DFT results

PBEsol gives Au substituting for Ag (13-fold site) in Ag4CuIn [P4/mmm] (1 in 16) a ΔE_sub of -0.30 eV.
r²SCAN gives Na substituting for Al (site 2 of 2) in D022 NbAl3 [I4/mmm] (6.67% Na) a density of electronic states g(E) within roughly 0.4 eV on either side of the Fermi level of 0.348 states/eV per atom.
PBEsol predicts that a (010) slab of Ca₂PbSnO₆ (thickness t ≈ 12 Å (ordered-cell indices)) has an ionization energy of 6.22 eV.
PBEsol predicts that antimony substituting for gold in Au₃Cu [No. 221] (1/24 substitution) (remark: doubtful) has a density of electronic states g(E) within roughly 0.4 eV on either side of the Fermi level of 0.319 states/eV per atom.